Simulation summary

1. Li4CuAgSb2 (P2/m), (100) surface: r2SCAN+rVV10 surface energy σ 0.46 J m-2
2. Ta2MoN3 (P-62m), (11-21) surface: r2SCAN meta-GGA surface energy σ 2.50 J m-2
3. GeSeS (11$\bar{1}$) surface (Cc): r2SCAN meta-GGA surface energy σ 0.17 J m-2
4. Dy$_3$Er$_3$Pb$_2$B$_2$ (01$\bar{1}$2) surface (R$\bar{3}$m): r2SCAN meta-GGA surface energy σ 1.17 J m-2
5. Ca$_2$Pt$_3$In (20$\bar{2}$5) surface (R$\bar{3}$m): DFT (PBEsol) surface energy σ 1.22 J m-2
6. NiGe$_4$As$_2$ (201) surface (Pnma), nonmagnetic calculation: r2SCAN meta-GGA surface energy σ 0.61 J m-2
7. NF3 (I-43m), (411) surface: r2SCAN+rVV10 surface energy σ 0.07 J m-2
8. ZrNb$_8$ (21$\bar{3}$0) surface (P$\bar{3}$1m): r2SCAN meta-GGA surface energy σ 2.26 J m-2
9. CoScTe (100) surface (F$\bar{4}$3m), nonmagnetic calculation: r2SCAN meta-GGA surface energy σ 1.47 J m-2
10. Zr$_5$Si$_4$ (001) surface (P4$_1$2$_1$2): r2SCAN meta-GGA surface energy σ 2.03 J m-2
11. Ca$_4$MgS$_5$ (150) surface (Immm): r2SCAN meta-GGA surface energy σ 0.49 J m-2
12. SnGeTe$_2$ (001) surface (P2/m): r2SCAN meta-GGA surface energy σ 0.04 J m-2
13. La$_6$Mg$_{23}$Si (100) surface (Fm$\bar{3}$m), different surface termination: r2SCAN meta-GGA surface energy σ 0.95 J m-2
14. PbBi$_6$O$_{12}$ (120) surface (P$\bar{1}$): r2SCAN meta-GGA surface energy σ 0.46 J m-2
15. NiAs-type MgPo (20$\bar{2}$3) surface: r2SCAN+rVV10 surface energy σ 0.45 J m-2
16. TiW$_3$ (011) surface (Immm): r2SCAN meta-GGA surface energy σ 3.33 J m-2
17. Po2Te3 (C2/m), (20-1) surface: r2SCAN+rVV10 surface energy σ 0.29 J m-2
18. Hg$_2$GeSe$_4$ (010) surface (Pc): r2SCAN+rVV10 surface energy σ 0.27 J m-2
19. Ho$_2$Ir (001) surface (Pnma): r2SCAN meta-GGA surface energy σ 0.96 J m-2
20. Hf3Ti2Si3B (P63/mcm), (10-10) surface: r2SCAN meta-GGA surface energy σ 1.94 J m-2
21. SrWO$_4$ (101) surface (I4$_1$/amd): r2SCAN+rVV10 surface energy σ 0.66 J m-2
22. In$_3$GaO$_6$ (11$\bar{2}$3) surface (R$\bar{3}$): r2SCAN meta-GGA surface energy σ 1.29 J m-2
23. ScTiH$_4$ (101) surface (P4/mmm): r2SCAN+rVV10 surface energy σ 1.34 J m-2
24. Tl$_2$Ta$_3$NbO$_{11}$ (100) surface (C2/c): r2SCAN meta-GGA surface energy σ 0.79 J m-2
25. MgIn$_2$I$_4$ (201) surface (P4$_2$/mbc): r2SCAN meta-GGA surface energy σ 0.07 J m-2
26. LiCo$_2$Ga$_3$ (0001) surface (P$\bar{3}$m1): r2SCAN meta-GGA surface energy σ 0.99 J m-2
27. ZrGeO$_4$ (310) surface (I4$_1$/amd): r2SCAN meta-GGA surface energy σ 1.17 J m-2
28. ScZr$_7$Ru (2$\bar{1}$$\bar{1}$3) surface (R3): r2SCAN meta-GGA surface energy σ 1.63 J m-2
29. Ag$_3$GeS$_4$ (211) surface (I$\bar{4}$2m): r2SCAN+rVV10 surface energy σ 0.52 J m-2
30. La$_3$Ge$_6$N$_{11}$ (101) surface (P4bm): r2SCAN meta-GGA (remark: perhaps lowered by a distortion) surface energy σ 1.69 J m-2
31. HfZn2Al (P4/mmm), (111) surface: DFT (PBEsol) surface energy σ 1.95 J m-2
32. Sn$_4$Sb (0001) surface (P$\bar{3}$m1): r2SCAN meta-GGA surface energy σ 0.12 J m-2